Calculated properties

Formula & Symmetry & Case & Functional & Remark & Surface energy [J/m²] \\
\hline
D0a Ni$_3$Mo (001) & - & no spin & r2SCAN meta-GGA & - & 2.4 \\
Ag$_2$Rb$_4$H$_3$I$_4$F$_5$ (001) & #1 & - & r2SCAN+rVV10 & - & 0.3 \\
GdLi$_2$SiN$_3$ (11$\bar{1}$) & #12 & - & r2SCAN meta-GGA & - & 0.8 \\
Co$_5$Si (001) & #59 & - & r2SCAN meta-GGA & - & 2.1 \\
PtLaN (102) & #131 & - & r2SCAN meta-GGA & - & 0.8 \\
Hf2MnIr & Amm2 & (111) surface & r2SCAN meta-GGA & - & 1.8 \\
Pt4Ge & P3m1 & (10-10) surface & r2SCAN+rVV10 & perhaps lowered by a distortion & 1.2 \\
tetragonal Lu$_2$Ge$_2$O$_7$ (101) & - & - & r2SCAN meta-GGA & - & 1.4 \\
VCu$_2$AgO$_4$ (31$\bar{2}$) & #15 & - & r2SCAN meta-GGA & - & 0.5 \\
PdRb$_2$Cs$_2$Te$_2$Cl$_2$ (041) & #63 & - & r2SCAN+rVV10 & - & 0.3 \\
Zr$_4$Mg$_3$N$_7$ (401) & #12 & - & r2SCAN meta-GGA & - & 1.4 \\
BiCdSbO6 & P312 & (0001) surface & r2SCAN meta-GGA & may be polar & 1.3 \\
Al$_3$NiBeBO$_8$ (010) & #26 & - & r2SCAN+U & - & 2.1 \\
WTi$_6$N$_8$ (100) & #225 & - & r2SCAN meta-GGA & - & 1.2 \\
YWSbO6 & P2/c & (001) surface & r2SCAN meta-GGA & - & 0.5 \\
Pt$_2$SbP$_7$F$_{24}$ (10$\bar{1}$1) & #160 & - & r2SCAN+rVV10 & - & 0.1 \\
CdMgAs$_4$ (011) & #17 & - & r2SCAN meta-GGA & - & 0.6 \\
Mg11InSe8S4 & P1 & (10-1) surface & r2SCAN meta-GGA & perhaps lowered by a distortion & 0.7 \\
Al$_4$MgAs$_4$Te (100) & #36 & - & r2SCAN+rVV10 & - & 0.4 \\
AlZrHf$_2$N (131) & #63 & - & r2SCAN meta-GGA & - & 2.2 \\
Al$_2$BeSiO$_6$ (001) & #53 & - & r2SCAN meta-GGA & may be polar & 2.3 \\
La$_{23}$RuO$_{48}$ (021) & #6 & - & r2SCAN meta-GGA & may be polar & 0.8 \\
Cd$_2$MgCaS$_4$ (001) & #7 & - & r2SCAN+rVV10 & - & 0.6 \\
TaMo5N9 & Cm & (023) surface & r2SCAN meta-GGA & - & 2.0 \\